First-principles data

| Crystal | Symmetry | Case | Functional | Remark | Result |
|---|---|---|---|---|---|
| the aqueous half-reaction [MoO3F(H2O)2]⁻ + H⁺ + e⁻ ⇌ [MoOF(OH)3(H2O)]⁻ | - | - | PBE0-D3(BJ)/SMD//B3LYP-D4 with 12 explicit outer waters | the method's mean absolute error on like measurements is 0.19 V | standard reduction potential vs. SHE 0.08 V |
| tantalum disilicide (TaSi<sub>2</sub>) | P6<sub>2</sub>22, #180 | point defect Be<sub>i</sub> | optB86b-vdW on r2SCAN geometries | not checked against measurements | dissolution energy of Be, referenced to bulk Be 1.69 eV |
| C adatom on Al/Co-terminated CoAl(110) at an initial N coverage of 4.4 nm⁻² | - | in-plane cell area 0.91 nm² | rev-vdW-DF2 | this method missed its lab check on clean surfaces; the program warned about an electronic state | ΔE<sub>f</sub> [CH<sub>4</sub>(g)/H<sub>2</sub>(g) reference] 2.13 eV; E<sub>ads</sub> − E<sub>ads</sub>(clean surface), positive if weaker 0.66 eV |
| rock salt AlN with Li on 12.5% of the cation sites and Hf on 25% of the cation sites | - | stress-free, one quasi-random Al30Hf12Li6N48 cell | DFT (LDA) | not checked against measurements | a lattice parameter 4.200 Å |
| reaction H2* + Cl* → HCl* + H* on Al/Cu-terminated θ-CuAl2(101) | - | - | r2SCAN+rVV10//rev-vdW-DF2 | not checked against measurements | ΔE of reaction with adsorbates at infinite separation 1.10 eV |
| AlN | F-43m | Ti on Al's site at the intrinsic stacking fault on (111), charge +1 | r2SCAN (VASP) | - | net atomic charge of Ti from Bader analysis, site nearest the fault plane 2.0 e; distance from Ti on the site closest to the fault plane to its nearest N neighbor 1.912 Å; Ti off-site displacement (site nearest the fault plane) 0.04 Å; Bader charge of Ti far from the fault 2.0 e; d<sub>min</sub>(Ti–N) far from the fault 1.918 Å; distance of the Ti atom from its ideal site in the bulk-like region far from the fault 0.01 Å |
| SiH<sub>3</sub>I + AlH<sub>3</sub> → SiH<sub>4</sub> + AlH<sub>2</sub>I (gas-phase ligand exchange) | - | - | PW6B95-D3(BJ)//ωB97X-D3(BJ) | not checked against measurements | heat of reaction ΔH at 298 K -76.2 kJ mol⁻¹ |
| Si–Si bond cleavage in the SiGe cluster model SiF<sub>3</sub>-Si(SiH<sub>3</sub>)<sub>2</sub>GeH<sub>3</sub> by OH⁻ in aqueous solution | - | 3 extra explicit H2O, [etchant] = 1 M, associative pathway | B3LYP-D4/C-PCM | this method missed its lab check | Gibbs free energy increase at 25 °C between the two points that define the ωB97M-V barrier 74.3 kJ mol⁻¹ |
| Ga<sub>2</sub>O<sub>3</sub> (amorphous) | - | O atom (bonded to 3 Ga; 2.49 Å from the defect) at an O vacancy (charge +2; the missing O was bonded to 3 Ga; nearest metals Ga at 1.9 Å, Ga at 2.4 Å, Ga at 2.7 Å, Ga at 3.0 Å and Ga at 3.2 Å) | LAK on r2SCAN geometries | such values missed their lab check; a learned potential made the glass | ¹⁷O NMR quadrupolar coupling parameter C_Q 6.40 MHz |
| a-In-Ga-O (cation ratio In:Ga = 1:1) | - | Ga atom (bonded to 4 O; 3.88 Å from the defect) at an O vacancy with one H 3.7 Å away (charge -1; as H on metal; the missing O was bonded to 1 In and 2 Ga; the metals nearest to the vacant site are In at 1.5 Å, In at 2.0 Å, In at 2.4 Å, In at 3.3 Å and Ga at 3.3 Å) | DFT (r2SCAN) | such values missed their lab check; a learned potential made the glass; it may ionize in a larger cell; metals trap two of the electrons, and in HSE06 such forms are almost never as stable as charge +1 | ⁷¹Ga QCC (C_Q) 25.8 MHz; EFG asymmetry parameter η 0.43 |
| dissociation of adsorbed SiH<sub>2</sub>I<sub>2</sub> into adsorbed SiHI<sub>2</sub> and H on the Cl-covered, Si-terminated CoSi<sub>2</sub>(111) surface (9.0 Cl nm⁻²) | - | in-plane cell area 1.12 nm² | harmonic transition-state theory on optB88-vdW//rev-vdW-DF2 | the same calculation in rev-vdW-DF2 missed its lab check on clean surfaces' barriers; the surface itself rearranges; the layer rearranges into a higher form than its reference, and a lower one may exist; may include a further rebuilding of the surface | decadic logarithm of the forward rate coefficient in s⁻¹ at 200 °C -7.5; decadic logarithm of the forward rate coefficient in s⁻¹ at 300 °C -3.9; decadic logarithm of the forward rate coefficient in s⁻¹ at 400 °C -1.4; log10 of the site-normalized backward rate constant in s⁻¹ at unit coverages, 300 °C 9.7; decadic logarithm of the reactive sticking coefficient at 300 °C in the absence of blocking by the layer -16.5 |
| oxidation of the Si–Si bond in the silicon cluster model SiH<sub>2</sub>(SiH<sub>3</sub>)-SiH<sub>3</sub> by HO<sub>2</sub>⁻ in aqueous solution | - | 1 further explicit water, etchant at 1 mol/L, an alternative to the lowest path found, multistep oxidation | ωB97M-V/C-PCM//B3LYP-D4 | this method missed its lab check; with so few waters the barrier may be far off | Gibbs free energy barrier at 25 °C (largest rise from the reactants or any preceding minimum) 36.1 kJ mol⁻¹ |
| CHCHCH* → C<sub>2</sub>H<sub>2</sub>* + CH* on the Ni/Si-terminated NiSi(010) surface (b < a < c) | - | - | optB88-vdW//rev-vdW-DF2 | not checked against measurements | ΔE of reaction with adsorbates at infinite separation -0.13 eV |
| (101)-oriented alpha-cristobalite SiO<sub>2</sub> with 4.9 Q3 Si-OH surface sites per nm² | - | band of the O-H stretch of weakly hydrogen-bonded OH bonded to Si (3 modes per cell) at the reacting site before the step Mg-O-H* + HfCl4 → Mg-O-HfCl3* + HCl (earlier: MgCp2 binds at O-H and loses Cp as CpH, then H2O replaces the grafted group's Cp with OH, releasing CpH), in-plane cell area of 1.6 nm² | rev-vdW-DF2 | such values missed their lab check in r2SCAN+rVV10; other bonds also changed, which the equation doesn't show | mean harmonic wavenumber weighted by IR intensity 3506 cm^-1 |
| wurtzite ZnS doped with 41.7% Cd on the cation sites | - | stress-free, Zn<sub>28</sub>Cd<sub>20</sub>S<sub>48</sub> SQS supercell, one configuration | DFT (LDA) | not checked against measurements | a lattice parameter 3.874 Å; c-axis lattice parameter 6.350 Å |
| SnS-type SiTe monolayer | - | in a form that is relaxed from a start with the two planes slid opposite ways, and the metals close together between the chalcogens, on the polar form's lattice | DFT-PBEsol | not checked against measurements; the gap closes away from the polar form, so it's sensitive to the k-mesh; the gap closes, so it's sensitive to the k-mesh | energy measured from that of the polar phase -469.37 meV per 4-atom cell |
| unsupported 4-cation-layer (101) slab cleaved from ferroelectric o-ZrO<sub>2</sub> (Pca21) | - | polarization along c, 1 OH⁻ adsorbed on the positive surface and 1 H⁺ on the negative surface per 37 Å² cell | one-shot HSE06 on r2SCAN+rVV10 orbitals and geometries | not checked against measurements; the bare film is only metastable | E(products) − E(reactants) per pair of charges put on the faces when the bare slab takes up H<sub>2</sub>O -2.283 eV |
| bare amorphous InGaZnO4 | - | reaction TiCl4 → TiCl3* + Cl* (dissociative adsorption), 1.16 nm² cell | r2SCAN+rVV10 | one patch of a glass that a learned potential made | ΔZPE‡ relative to the adsorbed pre-reaction complex 0.00 eV; ZPE correction to the TS energy (relative to separated reactants) 0.03 eV; ZPE contribution to the adsorption energy of the intact reactant 0.03 eV; ΔZPE_rxn (separated reactants → product) 0.04 eV |
| Cl monomer on Ag(100) | - | - | RPBE | not checked against measurements | adatom adsorption energy, E<sub>ads</sub> = E(slab+atom) − E(slab) − E(atom) -2.786 eV |
| the gas-phase ion-pair formation e⁻ + Mo(CO)5(py) → Mo(CO)5⁻ + pyridine⁺ + e⁻ | - | py: pyridine | ωB97M-V//ωB97X-D3(BJ) | not checked against measurements | thermodynamic threshold energy at 0 K 8.69 eV |
| amorphous In-Ga-Zn oxide (In:Ga:Zn = 4:1:1) | - | O atom (neighbours Zn at 1.90 Å (which has 3 O), In at 2.11 Å (5 O), In at 2.14 Å (6 O), In at 2.46 Å (6 O); 2.28 Å from the defect) at an O vacancy (charge +2; the missing O was bonded to 2 In and 1 Zn; nearest metals In at 2.3 Å, Zn at 2.4 Å, In at 2.6 Å, Zn at 2.9 Å and In at 3.1 Å), 1 eV broadening, energy scale calibrated to ZnO's measured peak | LAK with a full core hole on r2SCAN geometries | not checked against measurements; a learned potential made the glass | O K-edge absorption intensity at the top of peak 1 of 3 (as a cross section) 0.85 Mb; oxygen K-edge photoabsorption cross section at peak 2 of 3 0.83 Mb; absolute height of the 3rd of 3 oxygen K-edge absorption peaks 0.36 Mb |
| Ni3Al | Pm-3m | L12 structure, in tension along [110], other stresses relaxed | DFT (r2SCAN) | not checked against measurements | engineering tensile strain at peak stress 8.4 % |
| the second intermediate in the aqueous cleavage of the Si-Si bond of SiH3-SiH3 (a cluster model of silicon) by HF2⁻ | - | 4 further explicit waters, etchant at 1 mol/L, associative path; at this point: with the bond broken and a new group on the center | B3LYP-D4/C-PCM | - | silicon–silicon separation along the bond to the leaving group 3.511 Å; silicon–fluorine distance in the new bond 1.660 Å; entering group–reaction centre–leaving group bond angle 162 deg |
| WOCl<sub>4</sub>(thf) → WOCl<sub>4</sub> + thf in the gas phase | - | thf: tetrahydrofuran | PBE0-D3(BJ)//ωB97X-D3(BJ) | not checked against measurements | energy required to break the bond at T = 0 K 0.83 eV |
| MoF<sub>5</sub> on Si-terminated tetragonal MoSi<sub>2</sub>(112) with 5.6 preadsorbed I atoms per nm² | - | in-plane cell area 1.24 nm² | rev-vdW-DF2 | the surface itself rearranges; the layer rearranges into a higher form than its reference, and a lower one may exist; the search may have missed a lower arrangement of the layer | nearest surface Si distance from adsorbate F 1.70 Å; longest Mo-F bond length in the adsorbate 2.26 Å |
| bare RuAl(110) | - | surface Ru atom (bonded to 6 Al and 4 Ru, and to 2 C and Co of the adsorbate; 0.2 Å above the adsorbate-free surface's top heavy atom; one of 2 alike) beside intact adsorbed CoCp2, coverage 1.00 per nm² | r2SCAN ΔSCF on r2SCAN+rVV10 geometries | its lab check passed, but had no case like this; partly dissociated, with a bond stretched by over 18%; may be in another magnetic state; its calibration, in a metal, may not carry over; at best metastable, as a reacted form is lower | Ru 3d5/2 core-level binding energy (CLBE, Fermi-level reference, aligned to one measured peak) 279.03 eV |
| hydroxylated hexagonal La2O3(0001), with 10.0 OH per nm² | - | reaction OH* + HCOOH → O2CH* + H2O (surface group's replacement), 1.20 nm² cell | ωB97M-V//r2SCAN+rVV10 | not checked against measurements | ΔE<sub>rxn</sub> from the separated reactants to the separated products, at the most favourable site found -1.00 eV |
| NH<sub>2</sub>/NH-terminated β-Si<sub>3</sub>N<sub>4</sub>(0001) (6.0 NH<sub>2</sub> nm⁻², 6.0 NH nm⁻²) | - | band of the skeletal bend at CH bonded to two C and Ru (mixed with the bend of CH bonded to two C and Ru; skeletal bend at Ru bonded to five C and N; the higher in wavenumber of 2 such; 2 modes per cell) at the reacting site after the step N-H* + RuCp2 → N-Ru(C5H5)* + CpH, in-plane cell area of 1.5 nm² | HSE06-D3(BJ) | not checked against measurements; the product may have lower forms | per-cell infrared absorption intensity for light polarized normal to the surface 0.6 km/mol |
| Ge(110), with one H on each top Ge atom | - | etch step (*Ge)(*GeH)Ge(OH)2 + HF(g) → (*Ge)GeF(OH)2 + *GeH2 (HF breaking the Ge-Ge chain bond; once the site has reacted with 1 H2O), 1.36 nm² cell | r2SCAN+rVV10 | not checked against measurements | binding energy of the reactant to the surface (negative if bound) -0.63 eV; reaction energy from separated reactants to product 0.20 eV; product energy relative to the separated reactants at the best site found -0.11 eV |
| gaseous ZnMePh | - | name: methyl(phenyl)zinc | CCSD(T)//ωB97X-D3(BJ) | not checked against measurements; the ion is at best metastable | adiabatic electron affinity -0.30 eV; negative-ion vertical detachment energy 0.52 eV |
| gas-phase dissociation YCp2H → YCpH + Cp | - | - | r2SCAN-D4//ωB97X-D3(BJ) | not checked against measurements | energy required to break the bond at T = 0 K 4.43 eV |
| F-43m phase of GaSb with O-for-Sb substitution at 6.25% of the Sb positions (doping level 1.1×10²¹ cm⁻³) | - | neutral dopants in periodic images, cell of undoped host at r2SCAN+rVV10, 3m, no SOC | HSE06 on r2SCAN geometries | not checked against measurements; another form is close in energy, and other methods may prefer it; its carriers are neither clearly free nor bound | energy of the L valley above the CBM (undoped) 0.178 eV; energy separation of the Δ valley at 0.81 ΓX from the conduction band edge in the undoped material 0.527 eV |